crystal, space group, functional, θ_D from elastic constants [K]
AuIrPdTi, I-4m2, PBEsol, 328.4
Sr3AsIBr2, P4/mmm, LDA, 223.2
ThHfI8, I-4m2, PBEsol, 164.6
Cs2MgI2Cl2, I4/mmm, PBEsol, 135.9
Ni8VNb3, Immm, PET-OMat-S (machine-learned potential), 356.7
SnHf5Se12, F222, PET-OMat-S (machine-learned potential), 194.2
strontium aluminate, P2_1/m, r2SCAN, 661.9
AlNi3Pt4, I4/mmm, PET-OMat-S (machine-learned potential), 322.6
ZnBeS2, I-42d, PBEsol, 482.6
GeSn3O8, C2/m, PBEsol, 555.4
Mo3In, P4/mmm, SOGGA, 370.1
Zn5SSe4, I-4m2, PBEsol, 287.0
InAl3Sb2As2, R3m, PBEsol, 284.8
Sr4BaTe5, I4/mmm, PBEsol, 201.2
ZnHgMg2Te4, P-4m2, BEEF-vdW, 171.4
Cu2GaBTe4, I-4, PBEsol, 266.0